{"formula": "Au2CdI4", "sg": "I41/a", "xc": "r2SCAN+rVV10", "mass density [g/cm^3]": 6.53, "energy above the convex hull of competing phases [meV per atom]": 38, "cohesive energy (E_coh) [eV atom⁻¹]": 2.40}
{"formula": "Ta2SbSe2", "sg": "R3m", "xc": "r2SCAN+rVV10", "mass density [g/cm^3]": 9.93, "energy above the convex hull of competing phases [meV per atom]": 107, "cohesive energy (E_coh) [eV atom⁻¹]": 5.53, "DOS at EF [per eV per atom]": 0.51}
{"formula": "Cu8Pt", "sg": "I4/mmm", "xc": "r2SCAN", "mass density [g/cm^3]": 10.92, "energy above the convex hull of competing phases [meV per atom]": 7, "cohesive energy (E_coh) [eV atom⁻¹]": 4.16, "DOS at EF [per eV per atom]": 0.28}
{"formula": "SnNa2F6", "sg": "P42/mnm", "xc": "r2SCAN", "mass density [g/cm^3]": 3.61, "energy above the convex hull of competing phases [meV per atom]": -61, "cohesive energy (E_coh) [eV atom⁻¹]": 4.13, "measured": "SnNa2F6 (tetragonal): density 3.64 g/cm³"}
{"formula": "Bi2LaSbO6", "sg": "P21", "xc": "r2SCAN", "mass density [g/cm^3]": 7.08, "energy above the convex hull of competing phases [meV per atom]": 57, "cohesive energy (E_coh) [eV atom⁻¹]": 4.74}
{"formula": "ordered NaSr0.5Ca0.5As", "sg": "P4/nmm", "xc": "r2SCAN+rVV10", "mass density [g/cm^3]": 3.49, "energy above the convex hull of competing phases [meV per atom]": 29, "cohesive energy (E_coh) [eV atom⁻¹]": 3.12}
{"formula": "α-NaOH", "sg": "Cmcm", "xc": "r2SCAN+rVV10", "mass density [g/cm^3]": 2.18, "energy above the convex hull of competing phases [meV per atom]": 14, "measured": "density 2.03 g/cm³"}
{"formula": "RaRh2", "sg": "Fd-3m", "xc": "r2SCAN", "mass density [g/cm^3]": 11.18, "energy above the convex hull of competing phases [meV per atom]": 133, "cohesive energy (E_coh) [eV atom⁻¹]": 4.04, "DOS at EF [per eV per atom]": 0.98}
{"formula": "CdTlNaF6", "sg": "Imm2", "xc": "r2SCAN", "mass density [g/cm^3]": 6.44, "energy above the convex hull of competing phases [meV per atom]": 3, "cohesive energy (E_coh) [eV atom⁻¹]": 3.45}
{"formula": "hcp Os", "case": "spin-restricted", "xc": "r2SCAN", "mass density [g/cm^3]": 22.54, "cohesive energy (E_coh) [eV atom⁻¹]": 8.12, "DOS at EF [per eV per atom]": 0.58, "measured": "Os (P63/mmc): cohesive energy 788.3 kJ/mol (enthalpy of atomisation); Os (hexagonal, P63/mmc): density 22.57 g/cm³ (298 K)"}
{"formula": "NbSmO4", "sg": "C2/c", "xc": "r2SCAN", "mass density [g/cm^3]": 6.55, "energy above the convex hull of competing phases [meV per atom]": -123}
{"formula": "CsSbF6", "sg": "R-3", "xc": "r2SCAN", "mass density [g/cm^3]": 4.23, "cohesive energy (E_coh) [eV atom⁻¹]": 3.86}
{"formula": "La4Ba3O9", "sg": "R3", "xc": "r2SCAN", "mass density [g/cm^3]": 5.84, "energy above the convex hull of competing phases [meV per atom]": 55, "cohesive energy (E_coh) [eV atom⁻¹]": 6.25}
{"formula": "PrRu2B2", "sg": "Fddd", "xc": "r2SCAN", "mass density [g/cm^3]": 8.11, "energy above the convex hull of competing phases [meV per atom]": -72, "DOS at EF [per eV per atom]": 0.41}
{"formula": "RhSbF8", "sg": "P-1", "xc": "r2SCAN+rVV10", "mass density [g/cm^3]": 4.63, "cohesive energy (E_coh) [eV atom⁻¹]": 3.75}
{"formula": "orthorhombic YF3", "xc": "r2SCAN", "mass density [g/cm^3]": 5.06, "energy above the convex hull of competing phases [meV per atom]": -1051, "cohesive energy (E_coh) [eV atom⁻¹]": 6.18, "measured": "density 5.069 g/cm³ (orthorhombic YF3 type, X-ray density, X-ray diffraction), cohesive energy 6.14 eV per atom (heats of formation)"}
{"formula": "AlYF6", "sg": "R-3m", "xc": "r2SCAN", "mass density [g/cm^3]": 2.12, "energy above the convex hull of competing phases [meV per atom]": 361, "cohesive energy (E_coh) [eV atom⁻¹]": 5.44}
{"formula": "Cu4PdLa", "sg": "F-43m", "xc": "r2SCAN", "mass density [g/cm^3]": 9.00, "energy above the convex hull of competing phases [meV per atom]": 56, "cohesive energy (E_coh) [eV atom⁻¹]": 4.20, "DOS at EF [per eV per atom]": 0.64}
{"formula": "Ni2CsS2", "sg": "I4/mmm", "xc": "PBE", "mass density [g/cm^3]": 5.01, "energy above the convex hull of competing phases [meV per atom]": 84, "cohesive energy (E_coh) [eV atom⁻¹]": 3.87, "DOS at EF [per eV per atom]": 0.92}
{"formula": "příbramite (CuSbSe2)", "sg": "Pnma", "xc": "r2SCAN", "mass density [g/cm^3]": 5.84, "energy above the convex hull of competing phases [meV per atom]": 85, "cohesive energy (E_coh) [eV atom⁻¹]": 3.04}
{"formula": "Be3Ni", "sg": "Pm-3m", "xc": "PBE", "mass density [g/cm^3]": 4.18, "energy above the convex hull of competing phases [meV per atom]": 39, "cohesive energy (E_coh) [eV atom⁻¹]": 4.25, "DOS at EF [per eV per atom]": 0.32}
{"formula": "herzenbergite (SnS)", "xc": "r2SCAN+rVV10", "mass density [g/cm^3]": 5.10, "energy above the convex hull of competing phases [meV per atom]": -87, "cohesive energy (E_coh) [eV atom⁻¹]": 3.79, "measured": "density 5.08 g/cm³ (orthorhombic), cohesive energy 682 kJ/mol (heats of formation)"}
{"formula": "VBiBaO6", "sg": "P3", "xc": "r2SCAN+U", "mass density [g/cm^3]": 5.81, "energy above the convex hull of competing phases [meV per atom]": 150}
{"formula": "Cd2Cs10O7", "sg": "P-1", "xc": "r2SCAN", "mass density [g/cm^3]": 4.92, "energy above the convex hull of competing phases [meV per atom]": 11, "cohesive energy (E_coh) [eV atom⁻¹]": 2.70}
{"formula": "Pb3La5Se", "sg": "P63/mcm", "xc": "PBE", "mass density [g/cm^3]": 7.81, "energy above the convex hull of competing phases [meV per atom]": -28, "cohesive energy (E_coh) [eV atom⁻¹]": 4.58, "DOS at EF [per eV per atom]": 0.81}
{"formula": "Ca3Mg4Ge4", "sg": "Immm", "xc": "r2SCAN", "mass density [g/cm^3]": 3.43, "energy above the convex hull of competing phases [meV per atom]": 19, "cohesive energy (E_coh) [eV atom⁻¹]": 3.18, "DOS at EF [per eV per atom]": 0.11}
{"formula": "PtSrBa", "sg": "F-43m", "xc": "r2SCAN", "mass density [g/cm^3]": 6.51, "energy above the convex hull of competing phases [meV per atom]": 43, "cohesive energy (E_coh) [eV atom⁻¹]": 3.85, "DOS at EF [per eV per atom]": 0.31}
{"formula": "BiCa2I", "sg": "R-3m", "xc": "r2SCAN+rVV10", "mass density [g/cm^3]": 4.92, "energy above the convex hull of competing phases [meV per atom]": 25, "cohesive energy (E_coh) [eV atom⁻¹]": 3.46}
{"formula": "TlTh2C2Te2", "sg": "C2/m", "xc": "r2SCAN", "mass density [g/cm^3]": 8.49, "energy above the convex hull of competing phases [meV per atom]": 25, "cohesive energy (E_coh) [eV atom⁻¹]": 5.65, "DOS at EF [per eV per atom]": 0.22}
{"formula": "Pt2Si3", "sg": "P63/mmc", "xc": "r2SCAN", "mass density [g/cm^3]": 9.91, "cohesive energy (E_coh) [eV atom⁻¹]": 5.61, "DOS at EF [per eV per atom]": 0.242}
{"formula": "Na2CsBN2", "sg": "I4/mmm", "xc": "r2SCAN", "mass density [g/cm^3]": 3.63, "cohesive energy (E_coh) [eV atom⁻¹]": 3.74}
{"formula": "B19 IrMo", "sg": "Pmma", "xc": "r2SCAN", "mass density [g/cm^3]": 16.24, "cohesive energy (E_coh) [eV atom⁻¹]": 6.72, "DOS at EF [per eV per atom]": 0.65}